Calculated properties

compound, case, theory, remark, "lg(r/s⁻¹) per free surface site, gas → TS, 1 Torr, 400 °C", log10 of the rate coefficient in s⁻¹ for crossing the barrier out of the adsorbed state at 100 °C, log10 of the rate coefficient in s⁻¹ for crossing the barrier out of the adsorbed state at 200 °C, log10 of the rate coefficient in s⁻¹ for crossing the barrier out of the adsorbed state at 300 °C, log10 of the rate coefficient in s⁻¹ for crossing the barrier out of the adsorbed state at 400 °C
α-cristobalite SiO2(101) with 4.9 single silanols per nm², "reaction O-HfCl3* + glycol → O-HfCl2(OCH2CH2OH)* + HCl (co-reactant's ligand exchange; following O-H* + HfCl4 → O-HfCl3* + HCl; the grafted Hf is bonded to one O and one OH of the surface), 1.63 nm² cell", transition-state theory on HSE06-D3(BJ)//r²SCAN+rVV10, r2SCAN+rVV10 missed its lab check on barriers; a lower path may exist; the products lie above the transition state, 4.5, 3.2, 5.1, 6.4, 7.3